Calculated properties

HSE06 run on cubic Laves phase NbCo₂, -3.6% [111] uniaxial strain, lateral dimensions fixed finished: density of states N(E) averaged over approximately E_F ± 0.2 eV = 0.792 states/eV per atom